{"formula": "amorphous In-Ga mixed oxide with a molar In-to-Ga ratio of 3:1", "case": "In atom (bonded to 6 O; 3.66 Å from the defect) at an O vacancy holding one H (charge +1; as H on metal; the missing O was bonded to 2 In and 1 Ga; nearest metals Ga at 1.8 Å, In at 2.6 Å, In at 2.6 Å, Ga at 2.9 Å and In at 3.6 Å)", "xc": "r²SCAN", "remark": "such values missed their lab check, which had only other elements; a learned potential made the glass", "¹¹⁵In quadrupolar coupling constant C_Q [MHz]": -96, "EFG asymmetry parameter η": 0.74}
{"formula": "amorphous In-Zn mixed oxide with a molar In-to-Zn ratio of 1:1", "case": "In atom (bonded to 6 O at 2.12 to 2.57 Å), melt-quench model no. 3, without defects", "xc": "r²SCAN with semicore states", "remark": "such values missed their lab check, which had only other elements; a learned potential made the glass", "¹¹⁵In quadrupolar coupling constant C_Q [MHz]": -231}
{"formula": "amorphous multicomponent oxide with In, Ga and Zn cations in a mole ratio of 5:1:3", "case": "In atom (bonded to 5 O; 3.58 Å from the defect) at interstitial H (charge -1; as H on metal; nearest metals In at 2.0 Å, In at 2.0 Å, Zn at 2.4 Å, Zn at 2.8 Å and In at 3.6 Å)", "xc": "LAK on r²SCAN geometries", "remark": "such values missed their lab check, which had only other elements; a learned potential made the glass; usually not the lowest form at this charge", "¹¹⁵In quadrupolar coupling constant C_Q [MHz]": 227}
{"formula": "amorphous InGaZnO₄ with a low mass density of 4.75 g cm⁻³", "case": "In atom (with a share of the trapped electrons; neighbours O at 2.13, 2.20, 2.25 and 2.26 Å; nearest metal Zn at 2.61 Å; 2.6 Å from the defect) at interstitial H (charge -1; as a hydroxyl; nearest metals Zn at 2.3 Å, Ga at 2.3 Å, In at 2.6 Å, In at 2.8 Å and In at 2.8 Å)", "xc": "LAK on r²SCAN geometries", "remark": "such values missed their lab check, which had only other elements; a learned potential made the glass; it may ionize in a larger cell; metals trap two of the electrons, and in HSE06 such forms are almost never as stable as charge +1; includes a lasting rearrangement of the glass", "¹¹⁵In quadrupolar coupling constant C_Q [MHz]": -249, "EFG asymmetry parameter η": 0.56}
{"formula": "amorphous In-Zn mixed oxide with a molar In-to-Zn ratio of 5:1", "case": "In atom (bonded to 5 O; 2.82 Å from the defect) at an O vacancy (charge +2; the missing O was bonded to 4 In; nearest metals In at 2.1 Å, In at 2.2 Å, In at 2.4 Å, In at 2.8 Å and In at 3.6 Å)", "xc": "LAK on r²SCAN geometries", "remark": "such values missed their lab check, which had only other elements; a learned potential made the glass; the sign means little, as η is near 1", "¹¹⁵In quadrupolar coupling constant C_Q [MHz]": -84}
{"formula": "amorphous multicomponent oxide with In, Ga and Zn cations in a mole ratio of 3:2:1", "case": "In atom (bonded to 6 O; 3.67 Å from the defect) at an O vacancy holding one H (charge +1; as H on metal; the missing O was bonded to 2 In, 1 Ga and 1 Zn; nearest metals Ga at 1.9 Å, Zn at 2.5 Å, In at 2.7 Å, In at 3.1 Å and In at 3.6 Å)", "xc": "LAK on r²SCAN geometries", "remark": "such values missed their lab check, which had only other elements; a learned potential made the glass", "¹¹⁵In quadrupolar coupling constant C_Q [MHz]": 197}
{"formula": "amorphous multicomponent oxide with In, Ga and Zn cations in a mole ratio of 2:1:1", "case": "In atom (bonded to 5 O at 2.07 to 2.20 Å), melt-quench model no. 5, without defects", "xc": "HSE06 on r²SCAN geometries", "remark": "such values missed their lab check, which had only other elements; a learned potential made the glass", "¹¹⁵In quadrupolar coupling constant C_Q [MHz]": 179}
{"formula": "a-In₂O₃", "case": "In atom (bonded to 5 O; 2.85 Å from the defect) at an O vacancy holding two H (charge +2; as one H on metal and a hydroxyl; the missing O was bonded to 4 In; nearest metals In at 2.0 Å, In at 2.1 Å, In at 2.7 Å, In at 2.8 Å and In at 3.8 Å)", "xc": "HSE06 on r²SCAN geometries", "remark": "such values missed their lab check, which had only other elements; a learned potential made the glass", "¹¹⁵In quadrupolar coupling constant C_Q [MHz]": 290}
{"formula": "amorphous multicomponent oxide with In, Ga and Zn cations in a mole ratio of 10:1:1", "case": "In atom (bonded to 6 O at 2.12 to 2.39 Å), melt-quench model no. 1, without defects", "xc": "HSE06 on r²SCAN geometries", "remark": "such values missed their lab check, which had only other elements; a learned potential made the glass", "¹¹⁵In quadrupolar coupling constant C_Q [MHz]": -206}
{"formula": "amorphous multicomponent oxide with In, Ga and Zn cations in a mole ratio of 2:1:3", "case": "In atom (bonded to 5 O; 3.78 Å from the defect) at an O vacancy (charge 0; the missing O was bonded to 2 In and 2 Zn; nearest metals Zn at 1.6 Å, In at 1.7 Å, In at 2.4 Å, Zn at 2.4 Å and Zn at 3.7 Å)", "xc": "HSE06 on r²SCAN geometries", "remark": "such values missed their lab check, which had only other elements; a learned potential made the glass", "¹¹⁵In quadrupolar coupling constant C_Q [MHz]": -284}
{"formula": "amorphous In-Ga-Zn oxide (In:Ga:Zn = 2:2:1)", "case": "In atom (bonded to 5 O; 2.84 Å from the defect) at interstitial H (charge -1; as H on metal; nearest metals Zn at 1.6 Å, In at 2.1 Å, Ga at 2.7 Å, In at 2.8 Å and In at 3.3 Å)", "xc": "HSE06 on r²SCAN geometries", "remark": "such values missed their lab check, which had only other elements; a learned potential made the glass; usually not the lowest form at this charge; includes a lasting rearrangement of the glass", "¹¹⁵In quadrupolar coupling constant C_Q [MHz]": -238}
{"formula": "amorphous multicomponent oxide with In, Ga and Zn cations in a mole ratio of 4:2:3", "case": "In atom (bonded to 5 O; 3.08 Å from the defect) at interstitial H (charge +1; as a hydroxyl; nearest metals In at 2.6 Å, In at 2.6 Å, In at 2.7 Å, Ga at 2.8 Å and In at 3.0 Å)", "xc": "HSE06 on r²SCAN geometries", "remark": "such values missed their lab check, which had only other elements; a learned potential made the glass", "¹¹⁵In quadrupolar coupling constant C_Q [MHz]": -171}
{"formula": "amorphous multicomponent oxide with In, Ga and Zn cations in a mole ratio of 5:1:6", "case": "In atom (bonded to 6 O; 3.09 Å from the defect) at interstitial H (charge +1; as a hydroxyl; nearest metals Zn at 2.2 Å, Zn at 2.5 Å, In at 2.6 Å, In at 2.7 Å and Ga at 2.9 Å)", "xc": "LAK on r²SCAN geometries", "remark": "such values missed their lab check, which had only other elements; a learned potential made the glass", "¹¹⁵In quadrupolar coupling constant C_Q [MHz]": -188}
{"formula": "amorphous In-Zn mixed oxide with a molar In-to-Zn ratio of 1:2", "case": "In atom (bonded to 6 O; 3.86 Å from the defect) at interstitial H (charge -1; as H on metal; nearest metals Zn at 1.5 Å, In at 2.2 Å, Zn at 2.5 Å, In at 2.6 Å and Zn at 2.8 Å)", "xc": "HSE06 on r²SCAN geometries", "remark": "such values missed their lab check, which had only other elements; a learned potential made the glass; usually not the lowest form at this charge; includes a lasting rearrangement of the glass", "¹¹⁵In quadrupolar coupling constant C_Q [MHz]": 148}
{"formula": "amorphous multicomponent oxide with In, Ga and Zn cations in a mole ratio of 2:3:1", "case": "In atom (bonded to 5 O at 2.04 to 2.30 Å), melt-quench model no. 2, without defects", "xc": "r²SCAN with semicore states", "remark": "such values missed their lab check, which had only other elements; a learned potential made the glass", "¹¹⁵In quadrupolar coupling constant C_Q [MHz]": -261}
{"formula": "amorphous In-Ga oxide (In:Ga = 1:1)", "case": "In atom (bonded to 6 O; 2.63 Å from the defect) at interstitial H (charge +1; as a hydroxyl; nearest metals Ga at 2.4 Å, Ga at 2.5 Å, In at 2.5 Å, In at 2.6 Å and Ga at 3.1 Å)", "xc": "r²SCAN", "remark": "such values missed their lab check, which had only other elements; a learned potential made the glass", "¹¹⁵In quadrupolar coupling constant C_Q [MHz]": -248, "EFG asymmetry parameter η": 0.56}